Relaxed structures from a DFT study of O on Si's site at the perfect screw dislocation in Si (Fd-3m)

They can include metastable forms and reference structures, such as a clean host or a free molecule. Learned potentials proposed many of the starting structures, and made any amorphous part.

The defect in the dipole's cell (OSi575), relaxed in r2SCAN:
576
Lattice="20.3435 -18.8596 1.9249 19.8426 18.8596 -1.9245 0 0 15.3992" pbc="T T T"
Si 28.903 9.815 -0.963
Si 13.278 8.963 -0.679
Si 26.664 9.077 -0.738
Si 13.275 6.606 -0.618
Si 24.413 13.015 -0.582
Si 17.761 5.876 -0.454
Si 24.438 5.93 -0.532
Si 19.972 9.042 -0.491
Si 15.499 9.772 -0.546
Si 22.195 9.848 -0.537
Si 15.502 12.131 -0.516
Si 22.19 12.207 -0.489
Si 19.98 6.685 -0.446
Si 17.721 12.937 -0.445
Si 17.791 3.521 -0.313
Si 17.701 15.293 -0.319
Si 19.913 16.113 -0.303
Si 19.851 18.468 -0.065
Si 15.74 0.352 -0.025
Si 39.065 0.402 -0.009
Si 13.574 -0.459 0.05
Si 5.592 0.45 0.071
Si 28.784 0.534 0.288
Si 5.477 2.796 0.35
Si 24.641 -3.501 0.419
Si 13.512 -2.819 0.359
Si 34.538 3.485 0.369
Si 32.317 2.657 0.498
Si 11.325 -3.705 0.64
Si 26.863 -2.694 0.553
Si 7.711 3.513 0.606
Si 11.318 -6.024 0.713
Si 7.7 5.888 0.707
Si 30.018 6.672 0.834
Si 29.124 -9.035 0.936
Si 29.137 -6.672 0.856
Si 30.038 9.03 0.913
Si 9.063 -6.685 1.037
Si 9.915 9.016 0.986
Si 9.918 6.651 1.057
Si 31.355 -5.904 1.195
Si 27.754 3.692 1.243
Si 27.766 6.01 1.165
Si 12.154 9.758 1.202
Si 25.549 9.854 1.234
Si 31.35 -3.528 1.286
Si 25.548 12.219 1.293
Si 6.765 -2.66 1.37
Si 12.204 2.674 1.354
Si 14.407 5.841 1.353
Si 16.629 6.645 1.445
Si 23.323 6.711 1.404
Si 16.622 9.002 1.396
Si 23.32 9.069 1.371
Si 18.844 9.809 1.434
Si 14.378 12.912 1.397
Si 4.544 -3.479 1.487
Si 33.582 -2.802 1.53
Si 25.57 2.805 1.532
Si 14.426 3.481 1.497
Si 21.102 5.906 1.486
Si 18.838 12.165 1.474
Si 21.057 12.973 1.459
Si 10.288 -0.551 1.601
Si 18.915 2.736 1.647
Si 21.126 3.55 1.622
Si 21.028 15.329 1.593
Si 33.475 -0.456 1.803
Si 25.508 0.449 1.848
Si 23.344 -0.361 1.931
Si 12.408 0.349 1.884
Si 18.99 0.386 1.915
Si 35.7 0.365 1.896
Si 2.181 0.471 1.863
Si 16.789 -0.446 1.957
Si 6.676 -0.333 2.017
Si 19.158 -16.099 2.149
Si 21.327 -15.172 2.113
Si 21.266 -12.753 2.169
Si 21.295 -3.484 2.242
Si 16.846 -2.804 2.186
Si 35.662 2.71 2.244
Si 16.915 -12.195 2.329
Si 17.116 -9.836 2.319
Si 19.445 -8.988 2.284
Si 14.631 -3.599 2.288
Si 23.507 -2.695 2.279
Si 4.347 3.597 2.268
Si 14.682 -13.005 2.438
Si 23.534 -12.104 2.394
Si 19.148 -6.67 2.364
Si 14.652 -5.954 2.412
Si 21.334 -5.817 2.4
Si 23.562 -9.752 2.504
Si 25.799 -6.614 2.546
Si 10.159 -2.775 2.507
Si 31.162 3.488 2.544
Si 12.436 -9.094 2.609
Si 25.788 -8.963 2.613
Si 12.433 -6.746 2.622
Si 28.042 -3.489 2.596
Si 28.035 -5.856 2.724
Si 8.81 2.87 2.653
Si 31.164 5.854 2.679
Si 28.807 0.567 2.81
Si 8.71 0.563 2.926
Si 28.902 9.83 2.889
Si 7.939 -5.864 3.028
Si 32.505 -6.75 3.117
Si 7.948 -3.494 3.147
Si 28.913 2.874 3.08
Si 11.054 5.848 3.05
Si 26.668 9.079 3.138
Si 30.25 -2.769 3.232
Si 11.06 3.481 3.186
Si 13.28 6.63 3.238
Si 26.662 6.721 3.151
Si 13.272 8.993 3.178
Si 24.439 5.938 3.328
Si 15.499 9.779 3.305
Si 22.191 9.842 3.31
Si 15.494 12.136 3.334
Si 24.408 13.011 3.253
Si 34.711 -3.591 3.447
Si 17.753 5.87 3.394
Si 19.973 6.679 3.4
Si 19.967 9.036 3.357
Si 22.188 12.2 3.357
Si 17.714 12.941 3.406
Si 36.923 -2.784 3.545
Si 3.389 -2.694 3.46
Si 15.565 2.691 3.48
Si 17.779 3.513 3.533
Si 24.456 3.585 3.457
Si 17.691 15.297 3.534
Si 22.245 2.776 3.57
Si 19.903 16.109 3.553
Si 26.775 -0.331 3.721
Si 36.875 -0.429 3.769
Si 3.231 -0.344 3.78
Si 15.612 0.346 3.832
Si 22.294 0.428 3.844
Si 39.081 0.39 3.815
Si 19.83 18.459 3.81
Si 13.385 -0.465 3.932
Si 20.102 -0.385 3.877
Si 5.404 0.448 3.885
Si 32.5 0.358 3.85
Si 22.463 -16.016 4.024
Si 18.036 -15.331 4.111
Si 17.967 -3.57 4.134
Si 20.168 -2.73 4.134
Si 30.382 -0.546 4.136
Si 18.021 -12.973 4.24
Si 20.232 -12.136 4.21
Si 13.499 -2.811 4.206
Si 5.463 2.807 4.194
Si 34.523 3.49 4.231
Si 24.664 -12.91 4.319
Si 20.273 -9.784 4.322
Si 15.876 -9.09 4.277
Si 15.787 -6.736 4.319
Si 22.456 -6.639 4.337
Si 17.998 -5.925 4.278
Si 24.647 -3.472 4.266
Si 13.555 -12.236 4.407
Si 22.487 -9.001 4.439
Si 24.675 -5.834 4.428
Si 26.865 -2.656 4.377
Si 32.302 2.683 4.378
Si 26.895 -12.142 4.506
Si 13.618 -9.884 4.453
Si 26.91 -9.788 4.548
Si 11.277 -5.904 4.546
Si 11.265 -3.53 4.453
Si 7.651 3.689 4.49
Si 7.66 6.008 4.569
Si 29.149 -6.684 4.713
Si 30.025 6.654 4.67
Si 30.047 9.016 4.74
Si 29.14 -9.043 4.787
Si 9.925 9.024 4.843
Si 9.059 -6.666 4.893
Si 9.915 6.665 4.902
Si 31.401 -6.022 5.03
Si 27.807 5.89 5.026
Si 31.411 -3.703 5.099
Si 27.814 3.515 5.127
Si 12.154 9.773 5.082
Si 25.532 9.88 5.08
Si 25.533 12.236 5.144
Si 6.773 -2.689 5.191
Si 12.213 2.646 5.233
Si 14.405 5.826 5.203
Si 16.617 8.999 5.247
Si 23.313 9.072 5.222
Si 4.547 -3.487 5.318
Si 21.094 5.912 5.335
Si 16.626 6.639 5.297
Si 23.312 6.715 5.255
Si 18.843 9.805 5.284
Si 18.84 12.163 5.321
Si 14.379 12.911 5.258
Si 21.062 12.972 5.307
Si 33.596 -2.813 5.377
Si 8.69 0.534 5.449
Si 25.581 2.793 5.382
Si 14.434 3.46 5.355
Si 21.038 15.329 5.439
Si 18.904 2.743 5.496
Si 21.116 3.558 5.47
Si 33.663 -0.454 5.683
Si 6.567 -0.363 5.722
Si 18.967 0.393 5.748
Si 25.692 0.449 5.666
Si 16.782 -0.439 5.766
Si 23.466 -0.365 5.772
Si 2.195 0.417 5.777
Si 35.828 0.359 5.754
Si 12.305 0.319 5.879
Si 19.167 -16.119 5.996
Si 21.375 -15.298 6.007
Si 16.834 -2.791 6.035
Si 21.354 -12.943 6.122
Si 14.625 -3.604 6.13
Si 21.296 -3.519 6.088
Si 23.512 -2.706 6.135
Si 35.676 2.7 6.086
Si 4.355 3.575 6.133
Si 16.892 -12.209 6.191
Si 16.9 -9.851 6.243
Si 19.112 -9.033 6.23
Si 19.109 -6.683 6.218
Si 14.649 -5.961 6.249
Si 21.326 -5.874 6.235
Si 14.67 -13.012 6.298
Si 23.572 -12.147 6.259
Si 23.592 -9.793 6.359
Si 12.448 -9.094 6.404
Si 12.424 -6.738 6.42
Si 25.794 -6.648 6.388
Si 28.012 -3.498 6.421
Si 8.815 2.757 6.361
Si 31.123 3.48 6.423
Si 25.81 -9.01 6.462
Si 10.171 -2.884 6.5
Si 31.136 5.85 6.537
Si 28.016 -5.865 6.566
Si 30.359 -0.579 6.657
Si 28.905 9.814 6.724
Si 10.268 -0.578 6.778
Si 7.925 -5.86 6.886
Si 30.259 -2.884 6.941
Si 11.032 5.844 6.896
Si 26.651 6.73 6.949
Si 32.5 -6.731 7.018
Si 7.919 -3.494 7.024
Si 11.025 3.475 7.009
Si 13.267 8.961 7.029
Si 26.664 9.08 6.954
Si 28.915 2.757 7.073
Si 13.271 6.605 7.083
Si 24.414 13.014 7.119
Si 17.758 5.878 7.248
Si 24.436 5.932 7.166
Si 19.971 9.042 7.211
Si 15.491 9.77 7.159
Si 22.195 9.848 7.164
Si 15.498 12.128 7.186
Si 22.189 12.207 7.212
Si 34.705 -3.595 7.303
Si 3.414 -2.717 7.311
Si 15.583 2.694 7.345
Si 24.448 3.576 7.3
Si 19.978 6.685 7.255
Si 17.718 12.931 7.256
Si 36.915 -2.787 7.406
Si 22.236 2.771 7.409
Si 17.789 3.523 7.392
Si 17.697 15.286 7.381
Si 19.91 16.101 7.398
Si 32.393 0.32 7.554
Si 22.288 0.418 7.647
Si 19.849 18.452 7.636
Si 3.369 -0.374 7.656
Si 20.082 -0.401 7.7
Si 26.665 -0.37 7.714
Si 36.869 -0.438 7.669
Si 15.742 0.346 7.687
Si 39.059 0.38 7.689
Si 13.574 -0.461 7.751
Si 5.592 0.447 7.774
Si 22.489 -16.092 7.919
Si 18.042 -15.341 7.955
Si 17.948 -3.568 7.988
Si 20.158 -2.751 7.974
Si 28.785 0.533 7.987
Si 18.014 -12.988 8.089
Si 20.231 -12.182 8.059
Si 20.233 -9.829 8.14
Si 17.972 -5.92 8.13
Si 24.647 -3.503 8.116
Si 13.516 -2.822 8.059
Si 5.478 2.793 8.057
Si 34.522 3.464 8.067
Si 24.687 -12.93 8.194
Si 15.756 -9.086 8.182
Si 15.756 -6.73 8.179
Si 22.442 -6.661 8.182
Si 32.304 2.644 8.198
Si 13.526 -12.233 8.262
Si 13.53 -9.869 8.327
Si 22.447 -9.017 8.251
Si 24.664 -5.861 8.27
Si 11.328 -3.706 8.338
Si 26.867 -2.695 8.253
Si 7.711 3.511 8.31
Si 26.901 -12.13 8.411
Si 26.91 -9.78 8.435
Si 11.322 -6.026 8.411
Si 7.697 5.886 8.415
Si 30.008 6.668 8.528
Si 29.141 -9.038 8.644
Si 29.141 -6.674 8.56
Si 30.024 9.027 8.607
Si 9.066 -6.686 8.734
Si 9.893 9.013 8.708
Si 9.914 6.648 8.762
Si 31.356 -5.905 8.897
Si 27.746 3.685 8.941
Si 27.757 6.005 8.861
Si 12.137 9.755 8.914
Si 25.555 9.852 8.933
Si 31.348 -3.53 8.988
Si 25.55 12.217 8.993
Si 6.766 -2.663 9.071
Si 12.202 2.673 9.055
Si 14.404 5.84 9.054
Si 16.626 6.646 9.147
Si 23.322 6.71 9.105
Si 16.62 9.002 9.098
Si 23.323 9.068 9.07
Si 18.843 9.807 9.135
Si 14.373 12.907 9.099
Si 4.545 -3.482 9.189
Si 33.579 -2.808 9.23
Si 25.562 2.795 9.231
Si 14.424 3.481 9.2
Si 21.102 5.905 9.186
Si 18.837 12.163 9.175
Si 21.056 12.97 9.161
Si 10.287 -0.553 9.301
Si 18.914 2.732 9.349
Si 21.125 3.547 9.323
Si 21.028 15.324 9.296
Si 33.468 -0.465 9.502
Si 25.497 0.435 9.547
Si 23.333 -0.384 9.629
Si 12.407 0.347 9.585
Si 2.196 0.411 9.583
Si 18.989 0.38 9.621
Si 35.693 0.35 9.595
Si 16.792 -0.46 9.676
Si 6.675 -0.337 9.72
Si 19.155 -16.13 9.85
Si 21.369 -15.323 9.858
Si 21.279 -3.546 9.933
Si 16.853 -2.824 9.924
Si 35.647 2.692 9.942
Si 21.351 -12.976 9.963
Si 16.876 -12.232 10.038
Si 19.084 -9.067 10.047
Si 14.63 -3.6 9.994
Si 23.488 -2.726 9.974
Si 4.348 3.587 9.985
Si 14.652 -13.033 10.136
Si 23.558 -12.151 10.106
Si 16.87 -9.875 10.088
Si 19.093 -6.716 10.061
Si 14.65 -5.953 10.123
Si 21.308 -5.901 10.081
Si 23.554 -9.795 10.198
Si 25.784 -6.633 10.243
Si 10.161 -2.778 10.207
Si 31.146 3.474 10.243
Si 12.416 -9.095 10.303
Si 25.771 -8.988 10.313
Si 12.43 -6.747 10.326
Si 28.035 -3.502 10.298
Si 28.021 -5.87 10.423
Si 8.808 2.868 10.357
Si 31.138 5.839 10.376
Si 28.798 0.556 10.51
Si 8.71 0.561 10.628
Si 28.905 9.827 10.594
Si 7.942 -5.868 10.727
Si 32.499 -6.753 10.822
Si 7.95 -3.499 10.847
Si 28.9 2.863 10.78
Si 11.051 5.846 10.754
Si 26.67 9.075 10.84
Si 30.242 -2.779 10.934
Si 11.058 3.479 10.888
Si 13.277 6.63 10.94
Si 26.661 6.717 10.851
Si 13.268 8.994 10.88
Si 24.437 5.932 11.027
Si 15.497 9.78 11.007
Si 22.194 9.84 11.01
Si 15.494 12.136 11.035
Si 24.411 13.002 10.957
Si 34.706 -3.596 11.148
Si 17.754 5.869 11.094
Si 19.974 6.678 11.1
Si 19.97 9.035 11.057
Si 22.189 12.198 11.058
Si 17.714 12.941 11.108
Si 36.919 -2.791 11.246
Si 3.393 -2.712 11.173
Si 15.565 2.69 11.181
Si 17.779 3.512 11.234
Si 24.452 3.576 11.156
Si 17.691 15.298 11.236
Si 22.242 2.764 11.269
Si 19.903 16.11 11.255
Si 26.765 -0.345 11.419
Si 3.237 -0.37 11.506
Si 36.868 -0.439 11.47
Si 15.611 0.346 11.537
Si 32.489 0.343 11.549
Si 22.288 0.411 11.543
Si 39.075 0.372 11.514
Si 19.829 18.461 11.514
Si 13.385 -0.467 11.633
Si 20.1 -0.417 11.575
Si 5.404 0.442 11.591
Si 22.491 -16.102 11.764
Si 18.022 -15.36 11.807
Si 20.164 -2.773 11.833
Si 30.372 -0.557 11.838
Si 17.996 -13.007 11.938
Si 20.227 -12.222 11.88
Si 20.212 -9.871 11.94
Si 17.978 -3.652 11.871
Si 13.499 -2.812 11.911
Si 5.464 2.801 11.906
Si 34.5 3.463 11.928
Si 24.663 -12.914 12.049
Si 15.75 -9.098 12.026
Si 15.773 -6.747 12.038
Si 22.427 -6.674 12.036
Si 18.026 -6.042 12.045
Si 24.631 -3.495 11.962
Si 13.52 -12.254 12.103
Si 22.41 -9.033 12.109
Si 24.648 -5.859 12.122
Si 26.85 -2.671 12.074
Si 32.283 2.665 12.078
Si 26.889 -12.148 12.22
Si 13.536 -9.901 12.181
Si 11.266 -3.531 12.155
Si 7.651 3.686 12.196
Si 26.833 -9.795 12.287
Si 11.277 -5.907 12.251
Si 7.656 6.006 12.278
Si 29.133 -6.692 12.415
Si 30.02 6.65 12.375
Si 29.087 -9.049 12.507
Si 9.913 9.024 12.542
Si 30.037 9.014 12.458
Si 9.059 -6.669 12.595
Si 9.911 6.665 12.605
Si 31.389 -6.029 12.732
Si 27.803 5.885 12.728
Si 31.405 -3.709 12.801
Si 27.809 3.509 12.828
Si 12.147 9.774 12.782
Si 25.536 9.875 12.783
Si 25.535 12.23 12.847
Si 6.774 -2.694 12.891
Si 12.213 2.645 12.932
Si 14.406 5.828 12.901
Si 16.623 9 12.944
Si 23.316 9.069 12.922
Si 4.551 -3.499 13.027
Si 21.095 5.909 13.034
Si 16.628 6.64 12.996
Si 23.314 6.712 12.956
Si 18.847 9.806 12.982
Si 18.842 12.164 13.02
Si 14.379 12.914 12.958
Si 21.063 12.974 13.007
Si 33.591 -2.818 13.079
Si 25.577 2.784 13.082
Si 14.434 3.464 13.052
Si 21.039 15.332 13.14
Si 8.691 0.532 13.15
Si 18.907 2.736 13.191
Si 21.117 3.553 13.168
Si 33.658 -0.459 13.383
Si 6.569 -0.369 13.424
Si 18.97 0.383 13.441
Si 25.684 0.437 13.365
Si 16.786 -0.452 13.463
Si 23.458 -0.384 13.471
Si 2.188 0.43 13.489
Si 35.823 0.355 13.454
Si 12.304 0.319 13.578
Si 19.156 -16.141 13.692
Si 21.367 -15.34 13.706
Si 16.84 -2.807 13.737
Si 21.34 -12.994 13.799
Si 14.626 -3.607 13.837
Si 21.282 -3.561 13.791
Si 23.497 -2.73 13.833
Si 35.665 2.694 13.782
Si 4.345 3.588 13.833
Si 16.825 -12.258 13.876
Si 16.831 -9.909 13.936
Si 19.115 -9.389 13.949
Si 14.619 -13.047 13.99
Si 23.527 -12.133 13.972
Si 19.159 -6.924 14.003
Si 14.649 -5.962 13.964
Si 21.309 -5.927 13.952
Si 12.433 -9.095 14.14
Si 12.422 -6.738 14.128
Si 25.76 -6.662 14.091
Si 27.999 -3.507 14.12
Si 8.818 2.754 14.062
Si 31.121 3.479 14.125
Si 23.362 -9.78 14.158
Si 25.665 -9.021 14.202
Si 10.169 -2.885 14.2
Si 31.136 5.85 14.242
Si 27.994 -5.876 14.266
Si 30.358 -0.581 14.36
Si 10.268 -0.58 14.478
Si 7.924 -5.862 14.587
Si 30.251 -2.888 14.64
Si 11.036 5.843 14.594
Si 32.499 -6.73 14.716
Si 7.92 -3.496 14.725
Si 11.027 3.475 14.709
Si 26.654 6.729 14.653
Si 28.915 2.757 14.775
Si 34.708 -3.591 15.004
Si 3.412 -2.711 15.012
Si 15.583 2.697 15.038
Si 24.451 3.575 15
O 19.815 -10.453 15.055
Si 36.919 -2.778 15.107
Si 22.238 2.769 15.108
Si 32.396 0.326 15.256
Si 22.29 0.417 15.344
Si 3.365 -0.363 15.36
Si 20.083 -0.402 15.395
Si 26.664 -0.369 15.413
Si 36.875 -0.425 15.369
Si 20.088 -12.039 15.548
Si 22.474 -16.07 15.635
Si 18.033 -15.359 15.647
Si 17.963 -3.597 15.676
Si 20.161 -2.75 15.669
Si 17.966 -13.014 15.768
Si 18.004 -5.962 15.821
Si 24.665 -12.915 15.895
Si 15.803 -9.098 15.905
Si 15.774 -6.741 15.881
Si 22.431 -6.645 15.917
Si 13.526 -12.235 15.967
Si 13.56 -9.872 16.046
Si 24.663 -5.86 15.981
Si 26.886 -12.125 16.111
Si 26.878 -9.774 16.123
Si 22.205 -8.966 16.151
